First-principles data

Calculations on ordered LuIn0.5Ga0.5 (No. 123) with PBEsol yield a ΔEf of -0.50 eV per atom.

Calculations on Hf2Pd3Au4 (C2/m) with PBEsol yield a ΔEf of -0.64 eV per atom.

Calculations on Ru2CeSb2 (No. 139) with PET-OMat-S (machine-learned potential) yield a ΔEf of -0.38 eV per atom.

With SevenNet-l3i5 (machine-learned potential), we obtain for GaCoSc2Ge (No. 12) a ΔEf of -0.70 eV per atom.

With rev-vdW-DF2, we obtain for SnSbTe3 (No. 148) a ΔEf of -0.09 eV per atom.

Calculations on Pt4VNb3Si4 (No. 6) with MS0 (remark: doubtful: it includes the strain energy of another functional's geometry) yield a ΔEf of -0.78 eV per atom.

Calculations on RuLaLiCsO6 (No. 216) with r²SCAN yield a ΔEf of -1.76 eV per atom.

With SG4, we obtain for SnZr4Se6Te4 (No. 156) (remark: doubtful: it includes the strain energy of another functional's geometry) a ΔEf of -0.96 eV per atom.

With vdW-DF, we obtain for CoSc5 (No. 12) (remark: doubtful: it includes the strain energy of another functional's geometry) a ΔEf of -0.12 eV per atom.

Calculations on Pt4Co3Fe8Mn (No. 99) with r²SCAN (remark: doubtful: it includes the strain energy of another functional's geometry) yield a ΔEf of -0.15 eV per atom.

With optPBE-vdW, we obtain for C18H19I2FeN6O3S2 (Cc) (remark: doubtful) a ΔEf of -0.18 eV per atom.

Calculations on Ag2Li7 (No. 162) with BEEF-vdW yield a ΔEf of -0.10 eV per atom.

Calculations on NdSH (No. 129) with r²SCAN yield a ΔEf of -1.75 eV per atom.

Calculations on Hg2SnPb2S5 (No. 160) with HSE06 (remark: doubtful: it includes the strain energy of another functional's geometry) yield a ΔEf of -0.28 eV per atom.

Calculations on TcKBr6 (No. 148) with PBEsol (remark: doubtful: a missing or small moment may come from starting with too little spin, or none) yield a ΔEf of -0.76 eV per atom.

Calculations on In2Sc2SbTe3 (No. 44) with r²SCAN (remark: doubtful: it includes the strain energy of another functional's geometry) yield a ΔEf of -0.80 eV per atom.